Simulation summary

amorphous SiO2 with 4.1 OH per nm², carrying the product of O-H* + Ru(EtCp)(dmpd) → O-Ru(EtCp)* + Hdmpd, H2 adsorbed, A = 1.45 nm² per cell by ωB97M-V//r2SCAN+rVV10 (remark: not checked against measurements; one patch of a glass that a learned potential made; the precursor's own reaction is doubtful; the slab has a lower form) -> adsorption energy of the intact molecule, negative when bound -0.42 eV